WAs2 (C2/m), Cr substituting for W, 1 in 12
functional: DFT-HSE06
density of states within about 0.4 eV of the Fermi level: 0.247 states/eV per atom
spin polarisation near the Fermi level: -3.67 %
net spin moment of the cell: 2.762 μB
largest spin moment on one atom: 2.996 μB

MnBr2 (P63mc), sheet, 2 layers
functional: rev-vdW-DF2
electron affinity: 4.8 eV

tetragonal ordered PbS0.2Se0.8 (No. 87)
functional: DFT-PBEsol
computed band gap: 0.2 eV

monoclinic Ir2CoGe4 (110) (No. 12), 9.8 Å thin film
functional: DFT-HSE06
work function: 4.7 eV

orthorhombic PbHg4Se5 (No. 44)
functional: DFT-PBEsol
volume: 31 Å³/atom

orthorhombic Ti2Ir3Pt3 (No. 47), neutral Ir on the Pt site (next to 6 Ir, 2 Pt and 4 Ti), calculated in a cell of 32 atoms
functional: HSE12
density of states within about 0.4 eV of the Fermi level: 0.297 states/eV per atom

Rb2Cd2OSe2 (C2/m), (010) surface, 10.6 Å film
functional: DFT-HSE06
electron affinity: 2.7 eV

monoclinic YPt2In (010) (No. 11), 6.5 Å thin film
functional: PET-MAD-S 1.6 (machine-learned potential)
surface energy: 1.4 J/m2

tetragonal SrAg2Te2 (No. 139)
functional: rSCAN
hole mass (harmonic mean over directions): 0.434 m_e

monoclinic ordered Hf0.5Ti1.5CSi (No. 6), neutral C-site vacancy (next to 1 Hf and 5 Ti), calculated in a cell of 32 atoms
functional: DFT-r2SCAN
density of states within about 0.4 eV of the Fermi level: 0.496 states/eV per atom

orthorhombic Mg2HgHf3Ti3Ag3 (No. 35)
functional: MACE-MPA-0 (machine-learned potential)
shear modulus (Hill average): 36.92 GPa
Young's modulus (Hill average): 96.23 GPa
highest zone-centre vibration of the computed cell: 225.4 cm⁻¹
energy of mixing from MgHfTiAg and HgHfTiAg in the P4mm structure: -22.57 meV/atom
Poisson's ratio (Hill average): 0.303
longitudinal speed of sound in a polycrystal: 3.847 km/s

Zr2Ni2Sn (P42/mnm), (100) surface, 10.5 Å film
functional: DFT-PBEsol
density of states within about 0.2 eV of the Fermi level: 0.752 states/eV per atom

trigonal Sr3Ti2AlO9 (No. 164), neutral O-site vacancy (next to 1 Al and 1 Ti), 45-site supercell, all Δμ = 0 relative to the elemental phases
functional: DFT-HSE06
remark: doubtful: it includes the strain energy of another functional's geometry
formation energy: -1.7 eV

rhombohedral Ca3La5Se8 (No. 166), neutral Ca-site vacancy, calculated in a cell of 32 atoms
functional: DFT-r2SCAN
mean outward shift of the defect site's first shell of neighbours: 0.066 Å
largest shift of a host atom: 0.069 Å

orthorhombic TiIrSi (No. 62), W at the Ti position, site fraction 1/8
functional: optB86b-vdW
density of states within about 0.4 eV of the Fermi level: 0.590 states/eV per atom

hexagonal TaB2 (10-11), 8.3 Å thin film
functional: DFT-r2SCAN
work function: 4.3 eV
lab value: TaB2 (P6/mmm): work function = 4.09 eV (298 K)